DFT results

compound & symmetry & system & functional & remark & peak τ-scaled power factor σS²/τ at 300 K [×10¹⁰ W/(m K² s)] & peak τ-scaled power factor σS²/τ at 600 K [×10¹⁰ W/(m K² s)] & peak τ-scaled power factor σS²/τ at 900 K [×10¹⁰ W/(m K² s)] \\
\hline
Al2 Mg1 S4 & R-3m & p-type carriers & HSE06 with spin–orbit coupling & - & 10 & 23 & 36 \\
C6H8O4Zn & P-1 & electrons & HSE06 with spin–orbit coupling & - & 7.8 & 11 & 12 \\
Lu4 O12 Zr3 & P-1 & p-type carriers & r²SCAN with spin–orbit coupling & The holes are so heavy that they may hop rather than move in bands, which the calculation assumes & 6.9 & 8.3 & 8.7 \\
Cd2Si2AsP3 & C2 & electrons & HSE06 with spin–orbit coupling & - & 6.6 & 24 & 51 \\